DFT results

Formula	Space group	Case	Method	Result
TaSn	F-43m	-	r2SCAN meta-GGA	D(E) averaged from about 0.2 eV below to about 0.2 eV above EF 0.953 states/eV per atom; avg. Fermi velocity vF 3.263 10⁵ m/s
Mg2Pt4B	Cmmm, No. 65	9 GPa	DFT-LDA	D(E) averaged from about 0.2 eV below to about 0.2 eV above EF 0.292 states/eV per atom
SnGeCSi5	P222	+3% uniaxial strain along [001], other dimensions held	TASK	D(E) averaged from about 0.2 eV below to about 0.2 eV above EF 0.076 states/eV per atom
δ-TaNi3	-	-	revTPSS	D(E) averaged from about 0.2 eV below to about 0.2 eV above EF 0.618 states/eV per atom
LaY2RhPd2Al3	Amm2, No. 38	uniaxial strain ε = +3% along [001]	HSE06 hybrid DFT	D(E) averaged from about 0.2 eV below to about 0.2 eV above EF 0.504 states/eV per atom
Cd3NbAu4	P4/mmm, No. 123	-	mTASK	D(E) averaged from about 0.2 eV below to about 0.2 eV above EF 0.354 states/eV per atom
Cu3Li	Pm-3m, No. 221	-	HSE06 hybrid DFT	D(E) averaged from about 0.2 eV below to about 0.2 eV above EF 0.285 states/eV per atom
ZrNi2Si2	I4/mmm, No. 139	(001) biaxial strain, ε∥ = +2%, ε⊥ = 0	rVV10	D(E) averaged from about 0.2 eV below to about 0.2 eV above EF 0.563 states/eV per atom